Calculated properties

[r2SCAN+U, scaled to measurement] Mg2ZnO3 in Immm: energy of Mn²⁺'s emission from r2SCAN+U = 1.70 eV
[r2SCAN+rVV10] L11 NiCu in R-3m, (02-21) surface: surface energy = 2.45 J/m²
[DFT (r2SCAN)] Ca2MgAg3 in P63/mmc, #194: density = 5.20 g/cm³, energy above competing phases = 26 meV/atom, cohesive energy = 2.66 eV/atom, states at Fermi level = 0.59 per eV per atom
[DFT (r2SCAN)] BaPtZn in Pnma, #62: energy of formation = -0.69 eV per atom